O interstitial in amorphous InGaZnO₄ (cooling rate 3 K/ps), site forming a peroxide in charge state 0, one O bonded to Ga (2.02 Å) and In (2.22 Å), the other to two In (2.16 and 2.24 Å) / HSE06 (remark: a learned potential made the glass; not checked against measurements, and a related check on crystals missed; a single hole may be bound too weakly; one site in one model) / (0/−) defect level below the bottom of the conduction band 0.77 eV / (−/2−) defect level below the bottom of the conduction band 1.28 eV / (0/−) defect level above the top of the valence band 1.96 eV / (−/2−) defect level above the top of the valence band 1.45 eV